First-principles data

According to harmonic transition-state theory on RPBE//rev-vdW-DF2, the dissociation of adsorbed CH3OH into adsorbed CH3O and H on Ir(211) with 1.6 preadsorbed Cp ligands per nm² (surface cell area 1.82 nm²) (remark: any barrier to entering the layer is left out) has a log10(sr) at 300 °C, with sr the reactive sticking coefficient without blocking by the layer of -6.3. At the HSE06 on r2SCAN geometries level, the recoil ejection of H from the surface of Si0.5Ge0.5(100)-(2×1):H surface with one H bonded to each dimer atom (kicked atom H, the highest in the slab, with 1 H-Ge bond to the surface, launched at 25° to the outward surface normal, azimuth random among open directions, cell area 1.22 nm², 0 K) (remark: not checked against measurements) shows a neutral H removal energy at frozen geometry of 3.15 eV. At the r²SCAN level, a Ga atom (bonded to 4 O; 3.78 Å from the defect) at interstitial H (charge -1; as a hydroxyl; nearest metals Ga at 2.3 Å, Zn at 2.4 Å, Ga at 2.5 Å, Ga at 2.5 Å and Zn at 2.7 Å) in a-Ga-Zn-O (cation ratio Ga:Zn = 2:1) (remark: not checked against measurements; a learned potential made the glass; metals trap two of the electrons; includes a lasting rearrangement of the glass; without the cell's charged background, about 0.2 eV higher per unit of positive charge; with the core hole its sign may differ) shows a Ga 1s binding energy shift in the initial-state approximation, relative to the Ga mean in the pristine film of 0.10 eV and a Ga 1s BE shift (initial state only, same atom, defective minus pristine) of -0.03 eV. According to LAK on r2SCAN geometries, an O atom (bonded to 1 In, 1 Ga and 1 Zn; 3.23 Å from the defect) at an O vacancy (charge +2; the missing O was bonded to 2 In and 1 Ga; nearest metals Ga at 2.0 Å, In at 2.2 Å, In at 2.5 Å, Ga at 3.3 Å and Zn at 3.6 Å) in amorphous In-Ga-Zn-O (In:Ga:Zn = 2:1:2) (remark: such values missed their lab check; a learned potential made the glass; includes a lasting rearrangement of the glass) has an oxygen-17 quadrupolar coupling C_Q of 4.26 MHz. According to HSE06 ΔSCF on r2SCAN+rVV10 geometries, a surface Ti atom (bonded to 5 O, and to Cl of the adsorbate; 1.6 Å below the adsorbate-free surface's top heavy atom; one of 2 alike) beside intact adsorbed SiCl4 on anatase TiO2(001) hydroxylated to 4.7 terminal OH groups/nm² (surface coverage 0.78 nm⁻²) (remark: its lab check passed, but had no case like this; the real surface's full reconstruction is left out; its calibration, in a metal, may not carry over; less sure for a transition metal in a compound) has a Ti 2p3/2 BE (vs. E_vac of the adsorbate-free surface, one-point calibration to experiment) of 463.74 eV. According to RPBE//rev-vdW-DF2, the cleavage reaction N2H4(a) → 2 NH2(a) on the (CH3)3CN-covered Mo(110) facet (2.9 (CH3)3CN per square nanometre) (surface cell area 1.75 nm²) (remark: the clean surface's cell may differ in width) has a difference in gas-referenced transition-state energy between the covered and clean surfaces (covered − clean) of 1.07 eV. At the r2SCAN+rVV10 level, the reaction Si-O + HCl → Si-Cl + H-O of one molecule with one Si-O bond in non-crystalline SiOₓ of composition x = 1.5 (Si44O66 cell) (at the transition state of one 1.63-Å bond, selected as giving a low product energy, whose attacked Si carries 4 O and whose leaving O carries 2 Si set at 153° to the bond) (remark: the glass is a bond-switching model) shows a net charge on the attacked Si by Bader partitioning of 3.20 e, a QTAIM charge of the leaving O atom of -1.53 e, a net Bader charge on the reacting molecule's Cl of -0.68 e and a QTAIM charge of the transferred H atom of 0.63 e. When TiN (Fm-3m) is measured, the work function is 3.9 eV (device electrode). At the GGA-PBEsol level, the (243) surface plane of TiN (space group Fm-3m) (unreconstructed, vicinal to Ti-terminated (111), second-lowest-energy step-edge termination (PBEsol, midway chemical potentials), least-coordinated atom Ti with 2 neighbours, stoichiometric) (remark: not checked against measurements) shows an electron work function of 3.90 eV.